Computed values

With r²SCAN, we obtain for cleavage through a sheet of interstitial B in the (001) plane of MoSi2 (space group I4/mmm) (C11b structure, 2.44 B per nm² or 1 per 4 primitive cells of the plane, neutral cell, cut between atomic planes 1.33 Å apart, with Si outermost on both sides, with B in the crystal before cleaving) a q_Bader(B) of -2.29 e, a closest B-Si contact of 1.967 Å and an elongation along the sheet normal of 0.04 Å.